First-principles data

Ta3NbIr8 (P1) / OFR2 (remark: doubtful: it includes the strain energy of another functional's geometry) / heat of formation -0.60 eV per atom
ordered CoGe0.2Si0.8 (P4/m) / r2SCAN / heat of formation -0.18 eV per atom
Li2CaAg2As2 (R-3m) / LDA (remark: doubtful: it includes the strain energy of another functional's geometry) / heat of formation -0.65 eV per atom
La3Ga4 (Immm) / SG4 / heat of formation -0.67 eV per atom
ScAgSnS4 (Imma) / SOGGA11 / heat of formation -0.83 eV per atom
Zn4In4GaGe3 (P1) / SevenNet-l3i5 (machine-learned potential) (remark: doubtful: it relaxed to a cell whose proportions differ from the given one's by over 8%) / heat of formation 0.07 eV per atom
Al2CO (I-42d) / LAK (remark: doubtful: it includes the strain energy of another functional's geometry) / heat of formation -1.42 eV per atom
NaPSe3 (P-1) / PBEsol+D3 (remark: doubtful: it includes the strain energy of another functional's geometry) / heat of formation -0.42 eV per atom
TiHfZrTaSe8 (Cm) / r2SCAN+D3(BJ) / heat of formation -1.32 eV per atom
VCoSi (R-3m) / GAM (remark: doubtful: it includes the strain energy of another functional's geometry) / heat of formation 0.09 eV per atom
ordered Pd2NiSi2.5Ge1.5 (Cm) / PBEsol / heat of formation -0.35 eV per atom
Mg2Sc2Pd (I4/mmm) / PBEsol / heat of formation -0.37 eV per atom
Zr2TaTiO8 (C222) / HSE06 / heat of formation -3.35 eV per atom
YPtPdIn (F-43m) / PBEsol / heat of formation -0.89 eV per atom
LiMgRh8Zn2Ga4 (I4/mmm) / PET-OMAD-S (machine-learned potential) / heat of formation -0.61 eV per atom
La8Ga6AlTl (Fmm2) / r2SCAN / heat of formation -0.64 eV per atom
SrCuNiF6 (C2) / HSE06 / heat of formation -2.80 eV per atom
MnPdPt4 (C2/m) / PBEsol (remark: not the ground state) / heat of formation -0.16 eV per atom
ordered HfTa3Si0.5Ge1.5 (C2) / PBEsol / heat of formation -0.48 eV per atom
Ba3Sr3Sn2PbGe3 (C2) / AM05 (remark: doubtful: it includes the strain energy of another functional's geometry) / heat of formation -0.69 eV per atom
V12Ir3Rh (Fm-3) / r2SCAN / heat of formation -0.52 eV per atom
Pb3S2Se (Immm) / optPBE-vdW (remark: doubtful: it includes the strain energy of another functional's geometry) / heat of formation -0.66 eV per atom
D019 Ti3Sn / PBEsol / heat of formation -0.36 eV per atom
YScCu2O4 (P-3m1) / PBEsol / heat of formation -2.38 eV per atom